Relaxed structures from a DFT study of the reaction H2Se(g) → SeH* + H* (dissociative adsorption; SeH goes to the In atom and H to the P atom) at two bonded surface atoms (bare In and bare P) on clean InP(110)

They can include metastable forms and reference structures, such as a clean host or a free molecule. Learned potentials proposed many of the starting structures, and made any amorphous part.

A slab (H14In30P30Se), relaxed in r2SCAN+rVV10 with the first 24 atoms held:
75
Lattice="12.4857 0 0 0 11.7716 0 0 0 25" pbc="T T F"
H 0 1.01 6
H 4.162 1.01 6
H 8.324 1.01 6
H 0 6.896 6
H 4.162 6.896 6
H 8.324 6.896 6
H 2.081 3.589 6.261
H 6.243 3.589 6.261
H 10.405 3.589 6.261
H 2.081 9.475 6.261
H 6.243 9.475 6.261
H 10.405 9.475 6.261
In 0 0 7.429
In 4.162 0 7.429
In 8.324 0 7.429
P 2.081 4.414 7.429
P 6.243 4.414 7.429
P 10.405 4.414 7.429
In 0 5.886 7.429
In 4.162 5.886 7.429
In 8.324 5.886 7.429
P 2.081 10.3 7.429
P 6.243 10.3 7.429
P 10.405 10.3 7.429
P -0.001 1.389 9.535
P 4.162 1.384 9.533
P 8.324 1.389 9.536
In 2.084 2.86 9.474
In 6.239 2.86 9.474
In 10.404 2.866 9.481
P 4.162 7.283 9.528
P 8.326 7.278 9.531
P 12.483 7.278 9.531
In 2.078 8.754 9.482
In 6.246 8.754 9.482
In 10.405 8.755 9.481
P 2.081 4.312 11.582
P 6.243 4.313 11.582
P 10.405 4.306 11.597
In -0.001 5.793 11.578
In 4.162 5.797 11.572
In 8.325 5.793 11.578
P 2.078 10.185 11.599
P 6.245 10.184 11.599
P 10.404 10.186 11.599
In 0 11.671 11.583
In 4.162 11.66 11.58
In 8.323 11.671 11.584
P 4.162 1.368 13.642
P 0.003 1.387 13.671
P 8.32 1.387 13.672
In 2.097 2.847 13.703
In 6.226 2.847 13.703
In 10.404 2.853 13.737
P 0.014 7.284 13.662
P 4.161 7.293 13.656
P 8.309 7.284 13.663
In 10.404 8.744 13.75
In 2.091 8.789 13.779
In 6.232 8.788 13.779
In 4.161 5.407 15.301
In 8.352 5.394 15.313
In 12.456 5.395 15.313
In 0.007 11.263 15.338
In 8.316 11.262 15.338
In 4.162 11.452 15.544
P 2.078 4.158 15.925
P 6.244 4.157 15.925
P 10.404 4.124 15.979
P 2.091 10.05 15.99
P 6.232 10.049 15.99
P 10.405 10.026 15.97
H 3.109 2.405 17.1
H 5.216 2.407 17.096
Se 4.164 1.504 17.695

A slab (H14In30P30Se), relaxed in r2SCAN+rVV10 with the first 24 atoms held:
75
Lattice="12.4857 0 0 0 11.7716 0 0 0 25" pbc="T T F"
H 0 1.01 6
H 4.162 1.01 6
H 8.324 1.01 6
H 0 6.896 6
H 4.162 6.896 6
H 8.324 6.896 6
H 2.081 3.589 6.261
H 6.243 3.589 6.261
H 10.405 3.589 6.261
H 2.081 9.475 6.261
H 6.243 9.475 6.261
H 10.405 9.475 6.261
In 0 0 7.429
In 4.162 0 7.429
In 8.324 0 7.429
P 2.081 4.414 7.429
P 6.243 4.414 7.429
P 10.405 4.414 7.429
In 0 5.886 7.429
In 4.162 5.886 7.429
In 8.324 5.886 7.429
P 2.081 10.3 7.429
P 6.243 10.3 7.429
P 10.405 10.3 7.429
P 4.161 1.397 9.527
P 8.326 1.393 9.531
P 12.483 1.391 9.531
In 2.077 2.867 9.481
In 6.245 2.867 9.482
In 10.405 2.869 9.481
P -0.001 7.275 9.535
P 4.161 7.27 9.533
P 8.325 7.275 9.535
In 2.083 8.747 9.477
In 6.24 8.746 9.473
In 10.405 8.752 9.48
P 2.076 4.299 11.597
P 6.246 4.298 11.599
P 10.404 4.298 11.602
In 4.16 5.773 11.578
In 8.324 5.784 11.582
In 12.484 5.785 11.583
P 2.08 10.196 11.586
P 6.242 10.201 11.578
P 10.407 10.192 11.596
In 0.001 11.681 11.581
In 4.159 11.683 11.571
In 8.327 11.678 11.577
P 4.157 7.259 13.636
P 0.015 1.394 13.67
P 4.16 1.411 13.652
P 8.311 1.391 13.666
P 0.002 7.274 13.669
P 8.319 7.277 13.667
In 2.092 8.74 13.719
In 6.223 8.735 13.695
In 10.405 8.741 13.736
In 2.089 2.903 13.777
In 6.235 2.895 13.775
In 10.407 2.854 13.754
In 0.012 5.383 15.34
In 8.322 5.378 15.328
In 4.13 11.296 15.296
In 8.356 11.272 15.318
In 12.481 11.267 15.318
In 4.168 5.563 15.522
P 6.226 10.052 15.911
P 10.408 4.144 15.97
P 2.098 4.17 15.988
P 6.237 4.165 15.981
P 2.083 10.018 15.957
P 10.411 10.008 15.978
H 5.161 8.427 17.009
Se 4.229 7.421 17.69
H 5.377 6.712 18.277

A slab (H14In30P30Se), relaxed in r2SCAN+rVV10 with the first 24 atoms held:
75
Lattice="12.4857 0 0 0 11.7716 0 0 0 25" pbc="T T F"
H 0 1.01 6
H 4.162 1.01 6
H 8.324 1.01 6
H 0 6.896 6
H 4.162 6.896 6
H 8.324 6.896 6
H 2.081 3.589 6.261
H 6.243 3.589 6.261
H 10.405 3.589 6.261
H 2.081 9.475 6.261
H 6.243 9.475 6.261
H 10.405 9.475 6.261
In 0 0 7.429
In 4.162 0 7.429
In 8.324 0 7.429
P 2.081 4.414 7.429
P 6.243 4.414 7.429
P 10.405 4.414 7.429
In 0 5.886 7.429
In 4.162 5.886 7.429
In 8.324 5.886 7.429
P 2.081 10.3 7.429
P 6.243 10.3 7.429
P 10.405 10.3 7.429
P 0.002 1.391 9.532
P 4.162 1.394 9.532
P 8.325 1.395 9.528
In 2.081 2.869 9.484
In 6.243 2.868 9.482
In 10.407 2.866 9.478
P 0.002 7.277 9.534
P 4.162 7.273 9.53
P 8.323 7.277 9.533
In 2.086 8.75 9.477
In 6.238 8.751 9.479
In 10.406 8.752 9.481
P 2.08 4.297 11.604
P 6.244 4.296 11.601
P 10.405 4.296 11.597
In 0 5.783 11.576
In 4.161 5.775 11.571
In 8.325 5.779 11.573
P 2.083 10.198 11.586
P 6.245 10.204 11.583
P 10.407 10.197 11.593
In 0.003 11.681 11.581
In 4.161 11.686 11.583
In 8.328 11.684 11.575
P 4.163 7.275 13.62
P 0.013 1.394 13.67
P 4.162 1.397 13.677
P 8.313 1.392 13.668
In 10.404 2.853 13.749
P 0 7.279 13.657
P 8.322 7.278 13.655
In 2.089 8.744 13.72
In 6.235 8.747 13.713
In 10.402 8.747 13.734
In 2.092 2.89 13.782
In 6.236 2.888 13.775
In 0.007 5.39 15.32
In 8.33 5.387 15.314
In 4.16 11.264 15.317
In 8.331 11.263 15.313
In 12.48 11.266 15.314
In 4.172 5.547 15.462
P 10.41 4.149 15.965
P 2.098 4.184 15.981
P 6.24 4.178 15.977
P 2.078 10.015 15.958
P 6.244 10.013 15.953
P 10.405 10.018 15.97
Se 4.207 7.443 17.678
H 5.353 6.709 18.241
H 3.274 6.551 18.39
